DFT results

(10-11) CHf2N4 surface (P-3m1, trigonal) | r2SCAN+rVV10 | ionization potential 5.8 eV
SiS (Cmcm), (010) surface | r2SCAN+rVV10 | ionization potential 5.1 eV
emplectite (BiCuS2), (001) surface | r2SCAN+rVV10 | ionization potential 5.4 eV
Al2Se3 (aluminum selenide) (P6_1, hexagonal), (10-10) surface | r2SCAN meta-GGA | ionization potential 6.0 eV